First-principles data

K2CuBi (Cmcm) by r2SCAN meta-GGA → E_f -0.31 eV atom⁻¹
SrNiAuZn2 (Cmcm) by r2SCAN meta-GGA → E_f -0.35 eV atom⁻¹
CdSnAsBi (I212121) by DFT (PBEsol) → E_f 0.04 eV atom⁻¹
MgZnIn (P-62m) by r2SCAN meta-GGA → E_f -0.06 eV atom⁻¹
GeAlGaO4 (Cc) by r2SCAN meta-GGA → E_f -2.19 eV atom⁻¹
Ag2MgGeSe2Te2 (C2) by HSE06 hybrid DFT → E_f -0.46 eV atom⁻¹
In2Al2NSb3 (Pmm2) by r2SCAN meta-GGA → E_f -0.08 eV atom⁻¹
YPd2Ga (Fm-3m) by r2SCAN-L → E_f -0.76 eV atom⁻¹
Cd2PbZnSe4 (I-42m) by DFT (PBEsol) → E_f -0.49 eV atom⁻¹
Zr2RhHg (P4/mmm) by HSE06 hybrid DFT (remark: doubtful: it relaxed to a cell whose proportions differ from the given one's by over 8%) → E_f -0.53 eV atom⁻¹
Al4CS4 (Cmc21) by r2SCAN+rVV10 → E_f -0.98 eV atom⁻¹
YCuIn5 (P4/mmm) by r2SCAN meta-GGA → E_f -0.30 eV atom⁻¹
MgPtCuIn (F-43m) by SG4 → E_f -0.40 eV atom⁻¹
Ti4ZrCu (P4/mmm) by HSE06 hybrid DFT (remark: doubtful: it includes the strain energy of another functional's geometry) → E_f 0.01 eV atom⁻¹
RuCo3Al4 (P4/mmm) by DFT (PBEsol) → E_f -0.62 eV atom⁻¹
ordered Cd0.2Mg0.8O (I-4m2) by MACE-MPA-0 (machine-learned potential) → E_f -2.41 eV atom⁻¹